compound; symmetry; case; functional; remark; result
GeF4 adsorbed on hydroxylated α-Al2O3(0001), with 15.3 bridging OH per nm²; -; coverage 0.73 per nm², intact; rev-vdW-DF2//r²SCAN+rVV10; not checked against measurements; E_slab+ads − E_slab − E_ads,free -1.26 eV
cadmium telluride (CdTe); F-43m; CTB on (111), rotation twin, +2% biaxial in-plane strain (tension positive); r2SCAN meta-GGA; -; "dilatation normal to the fault plane 0.013 Å; −eΔφ across the fault, going toward the cation face (φ = electrostatic potential) 0.016 eV"
baddeleyite-type hafnia; -; Mo_i center, net magnetization 1 μB (q = +3), 2 μB (q = +2), metastable geometry for q = +2; r2SCAN meta-GGA; "a lower electronic state was found; such values missed their lab check"; "relaxation energy in charge state +3, from the equilibrium geometry of charge state +2 1.40 eV; Huang–Rhys factor for lattice relaxation after the charge-state change +2 → +3, evaluated in charge state +3 43; effective phonon energy ħΩ in charge state +3, along the +3/+2 configuration coordinate 28 meV; relaxation energy in charge state +2, from the equilibrium geometry of charge state +3 1.23 eV; Huang–Rhys factor for lattice relaxation after the charge-state change +3 → +2, evaluated in charge state +2 52; effective phonon energy ħΩ in charge state +2, along the +3/+2 configuration coordinate 20 meV"
product complex (PC) for the ligand exchange Rh(CH2CHCH2)3(g) + SiH2Cl2(g) → RhH(CH2CHCH2)2(g) + SiHCl2CH2CHCH2(g); -; in the singlet electronic state; r²SCAN-D4//ωB97X-D3(BJ); not checked against measurements; H − H(separated reactants) at 298 K -59.8 kJ/mol
reaction Ru(dmbd)* → Ru(CH3C(CH2)C(CH2)CH2)* + H* on Al-terminated RuAl(100); -; dmbd: 2,3-dimethylbutadiene; rev-vdW-DF2; the barrier may be too low, as DFT didn't follow the whole path; "TS C···H distance (bond cleavage) 1.58 Å; transition-state imaginary-mode wavenumber with immobile slab atoms, sign dropped 857 cm⁻¹; Bader charge on the adsorbate in the transition state (net) -1.79 e; ΔZPE‡ (forward) -0.15 eV"
wurtzite-structure AlN with 8.33% of its cation sites occupied by Er; -; unstressed single-domain crystal, disorder represented by a single Al44Er4N48 quasirandom cell; HSE06 hybrid DFT; the same calculation in r2SCAN+rVV10 missed its lab check; "piezoelectric coefficient d33 7.4 pm/V; piezoelectric coefficient d31 -3.0 pm/V; piezoelectric coefficient d15 -2.9 pm/V; d33,f of a substrate-clamped film along the c axis 5.25 pm/V"
the aqueous cleavage of the Ge-O bond of GeCl(OH)2-OGeH3 (a cluster model of GeO2) by water; -; 3 further explicit waters, in pure water, associative path; ωB97M-V/SMD//B3LYP-D4; this method missed its lab check; "ΔGRC relative to isolated reactants (T = 25 °C) 12.2 kJ/mol; first transition-state free energy referenced to the reactants at infinite separation (germanium–oxygen bond formation, 25 °C) 22.0 kJ/mol; ΔG(INT1, adduct) at 25 °C relative to separated reactants 10.6 kJ/mol; Gibbs free energy change from the separated reactants to the second intermediate, an adduct, at 25 °C 24.0 kJ/mol; ΔG(INT3, adduct) vs. separated reactants at 25 °C 10.7 kJ/mol; relative Gibbs energy of TS4 (Ge-O bond breaking, 25 °C, separated reactants set to zero) 28.2 kJ/mol"
the gas-phase dissociation TaEtCl4 → TaCl4 + C2H5; -; -; PBE0-D3(BJ)//ωB97X-D3(BJ); not checked against measurements; bond dissociation energy at 0 K 2.18 eV
reaction NbH3Cp2* → NbH2Cp2* + H* on Si-terminated NbSi2(10-12) precovered with 4.9 I per nm²; -; cell cross-section 2.05 nm^2; harmonic transition-state theory on optB88-vdW//rev-vdW-DF2; "the same calculation in rev-vdW-DF2 missed its lab check on clean surfaces' barriers; the barrier may be far too high, as the path may not begin at the reactant's lowest pose; the layer rearranges into a higher form than its reference, and a lower one may exist; may be too fast, as any rise to the separated fragments isn't counted"; log10 of the reactive sticking coefficient at 300 °C, neglecting site blocking by the layer -11.7
the gas-phase dissociation GeCl3(NMe2)⁻ → GeCl2(NMe2) + Cl⁻; -; -; ωB97M-V//ωB97X-D3(BJ); not checked against measurements; dissociation energy at 0 K 1.59 eV
MgZn2-type ScRe2; -; after r2SCAN structural relaxation; r²SCAN + Boltzmann transport with a constant mean free path; not checked against measurements; "orbital contribution to the transverse MR ratio (3-axis avg., B·λ = 100 T·nm) 1.7 %; orbital contribution to the transverse MR ratio (3-axis avg., B·λ = 1000 T·nm) 43 %; orbital contribution to the longitudinal magnetoresistance at Bλ = 100 T nm, averaged over x, y and z 0.61 %; orbital contribution to the longitudinal magnetoresistance at Bλ = 1000 T nm, averaged over x, y and z 10 %"
the gas-phase reaction Hf(N(CH3)2)4 + cyclo[CH2SiH2CH2SiH2] → Hf(CH2SiH2CH2SiH2N(CH3)2)(N(CH3)2)3; -; "second reactant: a molecular model of a carbosilane ring of two Si; surface modeled: a low-k organosilicate"; ωB97M-V//ωB97X-D3(BJ); "not checked against measurements; the new group bends back onto the metal, which a surface may not allow"; "H(products) − H(reactants) at 298 K -87.8 kJ/mol; ΔrG(100 °C, 1 bar) -8.7 kJ/mol; ΔrG(200 °C, 1 bar) 11.6 kJ/mol; ΔrG(300 °C, 1 bar) 31.6 kJ/mol; ΔrG(400 °C, 1 bar) 51.2 kJ/mol"